SnPb4Ge5 (I-4m2) | SCAN | density of electronic states g(E) within roughly 0.2 eV on either side of the Fermi level 0.163 states/eV per atom
Nb5V2C3N4 (Imm2), +1.2% biaxial strain in the (001) plane | PBEsol | mean atomic volume 10.3 Å³/atom
Cr2 Li4 Na2 O7 (C2, monoclinic) | PBE+U | maximum spin magnetic moment on a single atom 2.180 μ_B
GaAl4P5 (Cm), +1% biaxial strain in the (001) plane | PBEsol | unit cell dimension a 12.94 Å | lattice constant b 3.903 Å | c-axis length 9.455 Å | density 2.676 g/cm^3 | mean distance to the closest neighbouring atom 2.371 Å | shortest Al nearest-neighbour distance 2.371 Å
Hf3 Ni2 Si3 (Cmcm, orthorhombic), +1.6% (010) biaxial strain, out-of-plane dimension fixed | r²SCAN | density of electronic states g(E) within roughly 0.4 eV on either side of the Fermi level 0.488 states/eV per atom | strain energy 9.379 meV atom⁻¹ | mean in-plane normal stress in the tension-positive convention 6.145 GPa
Co1 Gd1 Ni4 (Cmmm, orthorhombic), +1% [100] uniaxial strain | PET-OMat-S (machine-learned potential) | mean atomic volume 13.8 Å³/atom
ordered Sb$_{2}$Se$_{1.5}$Te$_{1.25}$S$_{0.25}$, two-dimensional crystal, biaxial in-plane strain ε = +3% | PBE | direction-averaged hole mass m$_{h}$ (harmonic mean) 0.279 m_e
ordered TiS$_{1.5}$Se$_{0.5}$ (P3m1, trigonal), keeping the Mo$_{2}$S$_{3}$Se lattice | PBEsol | density of electronic states g(E) within roughly 0.2 eV on either side of the Fermi level 0.391 states/eV per atom
Ag1 Cu5 Sn2 (Pmm2, orthorhombic), +1.6% equibiaxial strain in (001) | PBEsol (remark: doubtful: the k-mesh, or the interpolation on it, may be too coarse) | strain energy 3.445 meV atom⁻¹
Mg3ZnO4 (Pm-3m) | revPBE+D3(BJ) | calculated electronic band gap 2.29 eV
O3 Sn1 Sr1 (Imma, orthorhombic) | PBE | enthalpy of formation -2.22 eV/atom
Mo1 S2 Ta1 Te2 (P$\bar{6}$m2, hexagonal) | LDA | mean atomic volume 20.3 Å³/atom
PTaC2 (R3m) | PBE+D3(BJ) | density of electronic states g(E) within roughly 0.2 eV on either side of the Fermi level 0.724 states/eV per atom | Fermi velocity averaged over the Fermi surface 2.480 10⁵ m/s
O5 Ti1 W1 (Pmm2, orthorhombic), -0.8% [010] uniaxial strain | PET-OMAD-S (machine-learned potential) | mean atomic volume 13.0 Å³/atom
ordered Sc$_{0.25}$Ga$_{0.25}$Al$_{0.5}$N (Pm, monoclinic), +0.8% equibiaxial strain in (001) | HSE06 | calculated electronic band gap 4.29 eV
Bi1 O2 Se2 Ta1 (P3m1, trigonal) | LDA | calculated electronic band gap 0.00 eV